formula  system  theory  remark  result
Y-doped Σ9 (221)[1-10] symmetric tilt grain boundary of fcc Cu  Cu substitutional site, 1.6 Å off the boundary plane, 1 solute/0.77 nm²  DFT-r2SCAN  this method missed its lab check  segregation energy ΔE_seg from a bulk Cu substitutional site (negative if bound) -0.61 eV
Zn at the Cu(111)/α-quartz SiO2(0001) coincidence interface with O-terminated SiO2  0.66 nm² of interface per solute atom, surface cell ratio 4:1, relative rotation 0°, residual SiO2 strain 2.8% / 2.8%  RPBE  not checked against measurements; an idealized interface, with no sites tried inside the SiO2  E_seg,min (from a bulk Cu substitutional site, negative if bound) -0.14 eV